Calculated properties

BaSr (Cmmm)
functional: G0W0@r2SCAN
excited-electron lifetime at 2 eV from one-shot GW: 2.04 fs
electron λ_inel (2 eV, G₀W₀): 0.9 nm
electron λ_inel (5 eV, G₀W₀): 0.3 nm
G0W0 hole lifetime at 2 eV: 1.2 fs
G0W0 hole inelastic mean free path at 2 eV: 0.7 nm

HfZr2C2 (C2/c, monoclinic)
functional: Ziman's formula (on r2SCAN's electron-phonon coupling, with PBEsol's spin-orbit correction)
phonon-limited TCR at 300 K (r2SCAN, including any SOC correction): 0.441 % per K

MgHgIn (P-62m), (10-10) surface
functional: r²SCAN
surface energy per unit area: 0.60 J/m2

MgHfO3 (magnesium hafnate) (R3c, rhombohedral)
functional: r2SCAN, from the elastic constants
polycrystalline longitudinal sound velocity: 6.43 km/s
v_t (polycrystal): 3.66 km/s
Θ_D (elastic): 538 K

Nb5GaC2(103) slab (Immm, orthorhombic)
functional: r²SCAN
E_vac − E_F: 4.60 eV

Ba2YInTe5 (Cmc21, orthorhombic)
functional: r2SCAN's bands fitted to HSE06's (with spin-orbit coupling)
electronic band gap used (HSE06 hybrid functional, spin-orbit effects included): 1.18 eV

hexagonal zinc metatitanate
functional: r2SCAN+rVV10
V/N: 10.2 Å^3/atom

BiMg2FeO6 (R3, rhombohedral)
functional: Boltzmann equation in r2SCAN
proportion of κ_L due to wave-like phonon tunnelling at 300 K (Boltzmann equation, r2SCAN): 3.45 %
average relative linewidth ⟨Γ/ω⟩ at 300 K from the r2SCAN phonon Boltzmann equation: 1.53 %

HfZnGa (P-6m2, hexagonal), gap: HSE06, wavelength: 365, period: 100, width: 30, height: 150
functional: PBEsol, with independent particles
refractive index n of the film at 365 nm: 3.55
film extinction coefficient at 365 nm: 2.91

Re3Rh (P63/mmc), (10-13) surface
functional: r²SCAN
surface energy per unit area: 3.36 J/m2

SmFeCo (Imma)
functional: r²SCAN
shear elastic modulus: 37 GPa
tensile modulus: 100 GPa

Sn4P3 (tetratin triphosphide) (R-3m, rhombohedral)
functional: r2SCAN+rVV10
shear elastic modulus: 43 GPa
tensile modulus: 105 GPa

Ni3RhSi4 (Pmn21, orthorhombic)
functional: r²SCAN
E_form: -0.57 eV atom⁻¹

Magnéli phase tetratitanium heptaoxide
functional: r²SCAN
largest atomic magnetic moment: 0.37 Bohr magnetons
magnetization: 0.00 T
absolute value of the spin polarization at E_F: 0.00 %
energy by which FM order is favored over the best competing order: -9 meV per magnetic atom

BaIn2Ge2 (P-3m1, trigonal)
functional: r²SCAN
magnetic moment: 0.00 μ_B/atom

rutile GeO2 (P42/mnm)
functional: derived from AMSET without the carriers' screening of phonons (r2SCAN's bands fitted to HSE06's, with spin-orbit coupling), and from the phonons' Boltzmann equation (r2SCAN+rVV10)
p-type zT_max at 900 K with κ_lat extrapolated from 300 K: 0.010

NaRh6As4 (P-6m2, hexagonal)
functional: r²SCAN
density: 9.28 g cm⁻³
decomposition energy (negative if stable): -8 meV per atom
cohesion energy: 4.68 eV atom⁻¹
electronic DOS g(E_F): 0.43 per eV per atom

HgTi(AsO4)2 (C2/m)
functional: r²SCAN
magnetic moment: 0.00 μ_B/atom

InO (I4/mmm)
functional: HSE06
calculated minimum direct band gap: 1.63 eV
density: 5.98 g cm⁻³
decomposition energy (negative if stable): -7 meV per atom

La2Ni4ZnSi3 (P-4m2, tetragonal)
functional: anisotropic Eliashberg theory in r2SCAN
anisotropic Eliashberg T_c (r2SCAN): 0.6 K

AgBSe2 (I-42d, tetragonal)
functional: a model fitted to full electron-phonon transport (PBEsol, on bands fitted to HSE06's, with spin-orbit coupling)
maximum n-type power factor (direction-averaged, from a model fitted to full matrix elements): 12 μW/(cm K²)

BaBi2O6 (P-31m, trigonal)
functional: r²SCAN
density: 6.88 g cm⁻³
decomposition energy (negative if stable): -10 meV per atom
cohesion energy: 4.12 eV atom⁻¹

MgNiGe2O6 (R3)
functional: r²SCAN
V/N: 9.7 Å^3/atom

NaLa(CO3)2 (Pmc21, orthorhombic)
functional: r2SCAN+rVV10
magnetic moment: 0.00 μ_B/atom